1. Ti6NiBi2 (space group P-62m): DFT (r2SCAN) electronic density of states N(EF) with SO coupling 0.49 per eV per atom
2. Ag3PS4 (silver thiophosphate) (space group Pmn21), 3d5/2 core orbital of silver: hybrid DFT (HSE06) binding energy with respect to the top of the valence band 365.18 eV
3. β-TaON (space group P21/c): DFT (r2SCAN) percent change in lattice parameter a per 1% change in volume 0.39, percent change in lattice parameter b per 1% change in volume 0.26, percentage change in lattice constant c for a volume change of 1% 0.36
4. NdGa3(BO3)4 (neodymium gallium borate) (space group R32): DFT (r2SCAN) ν of the strongest IR band 1219 1/cm, highest infrared intensity among the vibrational modes 5904 km/mol, ΣI_IR 17540 km/mol, wavenumber of the highest-lying longitudinal polar phonon 1446 1/cm
5. V3Zn2N (space group P4132): r2SCAN+SOC (remark: The undoped crystal's own electrons and holes change the coefficient by 10 μV/K or more up to 10²¹ per cm³ at 300 K, up to 10²¹ at 600 K and up to 10²¹ at 900 K, and the second set's often at heavier doping and lower temperature too. Those values, of which some even have their sign reversed, hang on the overlap, and on giving electrons and holes the same relaxation time. r2SCAN can close a real gap. HSE06 gives these bands no gap) σ/τ at zero doping and T = 300 K 42 ×10¹⁸ per Ω m s, σ/τ at zero doping and T = 600 K 49 ×10¹⁸ per Ω m s, σ/τ at zero doping and T = 900 K 56 ×10¹⁸ per Ω m s
6. NaTa3O8 (space group Ibam), at 300 K: DFT (r2SCAN) κL ∥ a (within one 100 nm grain) 3.4 W m-1 K-1, κL ∥ b (within one 100 nm grain) 2.5 W m-1 K-1, lattice thermal conductivity along the c axis within a single 100 nm grain 2.3 W m-1 K-1
7. Ba3ZrSn2O9 (space group P-3m1): DFT (r2SCAN) conduction-band Fröhlich electron–phonon coupling constant 1.70, stabilisation energy of the electron polaron 108 meV, electron-polaron mass m_pol 0.49 m₀, hole–LO-phonon Fröhlich coupling αh 3.76, hole polaron stabilization energy 247 meV, polaron-renormalised hole mass 4.6 m₀
8. ThRh2 (space group P63/mmc), holes in the valence band: HSE06+SOC peak thermoelectric power factor per relaxation time at 300 K 2.7 ×10¹⁰ W/(m K² s), peak thermoelectric power factor per relaxation time at 600 K 6.5 ×10¹⁰ W/(m K² s), peak thermoelectric power factor per relaxation time at 900 K 8.9 ×10¹⁰ W/(m K² s)